DFT results

The neutral tungsten vacancy ($\mathrm{V_{W}}$) (12-fold site) in W$_3$Nb in P4$_2$/mmc (32-atom cell, Nb-rich growth conditions) was studied in DFT-PBEsol, where its defect formation energy equals 3.80 eV.